Computed values

According to PBEsol, a (110) slab of B2 CoAl (6.0 Å film) has an electron work function of 4.90 eV.

At the HSE06@PBE level, a (110) slab of GeSiO$_4$ (space group C222$_1$, #20) (15.0 Å film) shows a theoretical smallest direct gap of 6.215 eV.